Computed values

Si(100)-(2×1), with one NH2 and one H on each dimer, and every NH2 on the same side of the row, reaction N-H* + Hf(NMe2)4 → N-Hf(NMe2)3* + HNMe2 (Hf(NMe2)4 = tetrakis(dimethylamido)hafnium) at a full inhibitor layer of butanethiol (bound by BuSH + NH2* → C4H9S* + NH3; 3.4 per nm²), less one molecule per cell,, 1.18 nm² cell, gas at 10 Pa / transition-state theory on HSE06-D3(BJ)//r2SCAN+rVV10 (remark: not checked against measurements; an unconfirmed saddle; the separated products may be too high; with estimated vibrations) / log10 of the net turnover frequency in s⁻¹ at 150 °C, neglecting competing reactions: -7.7 / log10 of the net turnover frequency in s⁻¹ at 250 °C, neglecting competing reactions: -7.5 / log10 of the net turnover frequency in s⁻¹ at 350 °C, neglecting competing reactions: -7.3
amorphous SiO2 with 4.1 OH/nm², reaction [C4H12NSi]* + RuCpEt(CO)2 → [C4H12NSi]Ru(C5H5)Et(CO)* + CO (RuCpEt(CO)2 = dicarbonyl(cyclopentadienyl)(ethyl)ruthenium) at a full inhibitor layer of bis(dimethylamino)dimethylsilane (bound by SiMe2(NMe2)2 + H* → SiC4H12N* + C2H7N; 2.1 per nm²), lateral cell area 1.45 nm², under 10 Pa of gas / transition-state theory on HSE06-D3(BJ)//r2SCAN+rVV10 (remark: not checked against measurements; from a constrained structure, not a true saddle; one patch of a glass that a learned potential made; the slab has a lower form; with estimated vibrations) / log10 of the net turnover frequency in s⁻¹ at 150 °C, neglecting competing reactions: -24.5 / log10 of the net turnover frequency in s⁻¹ at 250 °C, neglecting competing reactions: -20.0 / log10 of the net turnover frequency in s⁻¹ at 350 °C, neglecting competing reactions: -17.0
bare (110) face of copper, reaction [C4H9S]* + HfCl4 → Cl* + [C4H9S]HfCl3 at a full inhibitor layer of butanethiol (bound by BuSH → C4H9S* + ½ H2; 5.6 per nm²), lateral cell area 1.08 nm², under 10 Pa of gas / transition-state theory on rev-vdW-DF2//r2SCAN+rVV10 (remark: not checked against measurements; from a constrained structure, not a true saddle; the top may be a constrained point on the way into the layer; with estimated vibrations) / log10 of the net turnover frequency in s⁻¹ at 150 °C, neglecting competing reactions: -20.8 / log10 of the net turnover frequency in s⁻¹ at 250 °C, neglecting competing reactions: -16.9 / log10 of the net turnover frequency in s⁻¹ at 350 °C, neglecting competing reactions: -14.3
amorphous HfO2 with 6.7 OH/nm², reaction O-H* + Hf(NMe2)4 → O-Hf(NMe2)3* + HNMe2 (Hf(NMe2)4 = tetrakis(dimethylamido)hafnium) at a full inhibitor layer of dichlorodimethylsilane (bound by SiMe2Cl2 + H* → SiC2H6Cl* + HCl; 3.3 per nm²), less one molecule per cell,, lateral cell area 1.19 nm², under 10 Pa of gas / transition-state theory on HSE06-D3(BJ)//r2SCAN+rVV10 (remark: not checked against measurements; one patch of a glass that a learned potential made; the top may be a constrained point on the way into the layer; with estimated vibrations) / log10 of the net turnover frequency in s⁻¹ at 150 °C, neglecting competing reactions: -3.0 / log10 of the net turnover frequency in s⁻¹ at 250 °C, neglecting competing reactions: -3.7 / log10 of the net turnover frequency in s⁻¹ at 350 °C, neglecting competing reactions: -4.2
bare (0001) face of ruthenium, reaction [C4H9S]* + CoCp2 → C5H5* + [C4H9S]Co(C5H5) (CoCp2 = bis(cyclopentadienyl)cobalt) at a full inhibitor layer of butanethiol (bound by BuSH → C4H9S* + ½ H2; 5.7 per nm²), less one molecule per cell,, lateral cell area 1.57 nm², under 10 Pa of gas / transition-state theory on optB88-vdW//r2SCAN+rVV10 (remark: not checked against measurements; from a constrained structure, not a true saddle; the separated products may be too high; the true top may be higher; with estimated vibrations) / log10 of the net turnover frequency in s⁻¹ at 150 °C, neglecting competing reactions: -17.4 / log10 of the net turnover frequency in s⁻¹ at 250 °C, neglecting competing reactions: -14.3 / log10 of the net turnover frequency in s⁻¹ at 350 °C, neglecting competing reactions: -12.1
amorphous InGaZnO4 with 6.9 OH per nm², reaction Mo(PhEt)2 → Mo(PhEt)* + PhEt (Mo(PhEt)2 = bis(ethylbenzene)molybdenum), 1.16 nm² cell, gas at 10 Pa / transition-state theory on r2SCAN+rVV10 (remark: this method missed its lab check on sticking probabilities; a lower path may exist; an electron probably moves on adsorption; crowded by its periodic images; one patch of a glass that a learned potential made; the slab has a lower form) / log10 of the net turnover frequency in s⁻¹ at 150 °C, neglecting competing reactions: -4.6 / log10 of the net turnover frequency in s⁻¹ at 250 °C, neglecting competing reactions: -3.4 / log10 of the net turnover frequency in s⁻¹ at 350 °C, neglecting competing reactions: -3.0 / log10 of the net turnover frequency in s⁻¹ at 450 °C, neglecting competing reactions: -2.7
a-Si3N4 slab terminated by NH2 (4.3 nm⁻²) and NH (4.3 nm⁻²), reaction N-H* + MoCp2H2 → N-MoH2(C5H5)* + CpH (MoCp2H2 = bis(cyclopentadienyl)dihydridomolybdenum) at a full inhibitor layer of acetic acid (bound by AcOH + NH2* → C2H3O2* + NH3; 4.3 per nm²), less one molecule per cell,, lateral cell area 1.16 nm², under 10 Pa of gas / transition-state theory on r2SCAN+rVV10 (remark: not checked against measurements; its edge-sharing tetrahedra may be unusually reactive; one patch of a glass that a learned potential made; the slab has a lower form; with estimated vibrations) / log10 of the net turnover frequency in s⁻¹ at 150 °C, neglecting competing reactions: -32.9 / log10 of the net turnover frequency in s⁻¹ at 250 °C, neglecting competing reactions: -27.0 / log10 of the net turnover frequency in s⁻¹ at 350 °C, neglecting competing reactions: -22.9
W(110), with half a layer of O in threefold hollows (2×1), reaction MoCl5 → MoCl4* + Cl* at a full inhibitor layer of butanethiol (bound by BuSH → C4H9S* + ½ H2; 5.3 per nm²), less one molecule per cell,, 1.70 nm² cell, gas at 10 Pa / transition-state theory on r2SCAN+rVV10 (remark: not checked against measurements; a product has no bond to the surface, and might desorb; an unconfirmed saddle; each molecule is taken to wait as the bound ion; the adsorbed precursor is ionized, so this holds only at about one per cell; the product can fall back, so it assumes a further step that takes 1 s; the reference layer relaxed to a lower form; with estimated vibrations) / log10 of the net turnover frequency in s⁻¹ at 250 °C, neglecting competing reactions: -1.4 / log10 of the net turnover frequency in s⁻¹ at 400 °C, neglecting competing reactions: -1.5 / log10 of the net turnover frequency in s⁻¹ at 550 °C, neglecting competing reactions: -3.4
bare TiN(100), reaction [C5H7O2]* + Mo(cht)(CO)3 → [C5H7O2]Mo(cht)(CO)2* + CO (Mo(cht)(CO)3 = tricarbonyl(cycloheptatriene)molybdenum) at a full inhibitor layer of acetylacetone (enol) (bound by Hacac → C5H7O2* + ½ H2; 3.4 per nm²), 1.78 nm² cell, gas at 10 Pa / transition-state theory on r2SCAN+rVV10 (remark: not checked against measurements; from a constrained structure, not a true saddle; its electronic state is in doubt; the final products' energy is unknown; with estimated vibrations) / log10 of the net turnover frequency in s⁻¹ at 150 °C, neglecting competing reactions: -58.0 / log10 of the net turnover frequency in s⁻¹ at 250 °C, neglecting competing reactions: -47.5 / log10 of the net turnover frequency in s⁻¹ at 350 °C, neglecting competing reactions: -40.4
bare Mo(110), reaction AlCl3 → AlCl2* + Cl* at a full inhibitor layer of (dimethylamino)trimethylsilane (bound by SiMe3(NMe2) → SiC5H14N* + ½ H2; 2.0 per nm²), 1.54 nm² cell, gas at 10 Pa / transition-state theory on optB88-vdW//r2SCAN+rVV10 (remark: not checked against measurements; a higher saddle may lie on the way; other bonds change too; the inhibitors move aside, over an unknown barrier; with estimated vibrations) / log10 of the net turnover frequency in s⁻¹ at 150 °C, neglecting competing reactions: 4.3 / log10 of the net turnover frequency in s⁻¹ at 250 °C, neglecting competing reactions: 4.3 / log10 of the net turnover frequency in s⁻¹ at 350 °C, neglecting competing reactions: 4.2
AlN(0001), with NH2 on three in four of the top Al atoms and NH3 on the rest, carrying the product of Ru(chd)(CO)3 → Ru(chd)(CO)2* + CO, reaction Ru(chd)(CO)2* + H2 → RuH(CO)2(chd·H)*, lateral cell area 1.00 nm², under 10 Pa of gas / transition-state theory on HSE06-D3(BJ)//r2SCAN+rVV10 (remark: not checked against measurements; the polar slab has an unscreened field; the product can fall back, so it assumes a further step that takes 1 s; the surface rearranged as it relaxed) / log10 of the net turnover frequency in s⁻¹ at 150 °C, neglecting competing reactions: -4.1 / log10 of the net turnover frequency in s⁻¹ at 250 °C, neglecting competing reactions: -5.4 / log10 of the net turnover frequency in s⁻¹ at 350 °C, neglecting competing reactions: -6.3 / log10 of the net turnover frequency in s⁻¹ at 450 °C, neglecting competing reactions: -7.0